Computed values

| compound | space group | system | functional | result |
|---|---|---|---|---|
| manganese germanium phosphide chalcopyrite | - | - | r2SCAN | ρ_calc 3.82 g/cm3; E_hull (compound itself excluded from the hull) 52 meV/atom; crystal binding energy relative to isolated atoms 3.75 eV/atom |
| rhombohedral FeAl(BO3)2 | R-3 | temperature: 300, grain: 20, mass of: Al, mass: 55.9 | Boltzmann equation in r2SCAN+U, with Al's mass set to 55.9 | average phonon linewidth-to-frequency ratio at 300 K from the r2SCAN+U Boltzmann transport equation with the mass of one element modified 0.90 %; fraction of κ_L due to wave-like tunneling at 300 K from the r2SCAN+U Boltzmann transport equation with one element's atomic mass altered 2.00 %; relative contribution of four-phonon processes to the scattering of heat-carrying modes at 300 K, from the r²SCAN+U Boltzmann transport equation with the atomic mass of one element modified 3.0 %; phonon mean free path at 50% cumulative lattice thermal conductivity at 300 K (BTE, r2SCAN+U, one element's mass changed) 41.4 nm |